1. unsupported 5-cation-layer (111) slab cleaved from ferroelectric o-ZrO2 (Pca21), polar axis ∥ c, double-sided NH3 adsorption at 3 per 46 Å² per face: r2SCAN on r2SCAN+rVV10 geometries (remark: not checked against measurements) energy of the uncleaved crystal above the bulk monoclinic phase (space group P21/c) 50.0 meV per cation
2. 4H-carborundum, B_Si–V_C center, 4H polytype, charge -1, on the C site with 4 Si at 1.88 to 1.90 Å and the Si site with 4 C at 1.88 to 1.89 Å, atom: Si with 3 C at 1.88 to 1.94 Å, 1.9 Å from the defect: r2SCAN ΔSCF (remark: such values missed their lab check; the frozen core may make Si's shifts 10 to 20% too large) Si 2p core-level shift relative to the same site in the perfect crystal -1.65 eV, Si 2p BE shift referenced to the mean over Si sites in the pristine host -1.63 eV, initial-state component of the silicon 2p XPS chemical shift, referenced to the same crystallographic site in the defect-free host -1.11 eV, screening contribution to the Si 2p binding-energy shift with respect to the corresponding site in the pristine crystal -0.54 eV